First-principles data

Within PET-OMat-S+D3(BJ) (machine-learned potential), wurtzite InSb (P63mc) is found to have a lowest zone-center optical phonon frequency (negative if imaginary) of 20.92 cm-1.
Within MACE-MPA-0 (machine-learned potential), CeBaNaPO6 (F-43m) is found to have a lowest zone-center optical phonon frequency (negative if imaginary) of 79.37 cm-1.